Simulation summary

Formula	Symmetry	Functional	Electric field gradient V_zz at Ba [×10²¹ V/m²]	η_Q(Ba)	Magnitude of the Ba quadrupole coupling constant [MHz]	Highest NQR transition frequency for Ba [MHz]	Electric field gradient V_zz at Al [×10²¹ V/m²]	η_Q(Al)
barium platinum aluminum phosphide (Ba2Pt6AlP)	R-3m	r2SCAN meta-GGA	-6.44	0.00	36.7	18.4	-4.26	0.00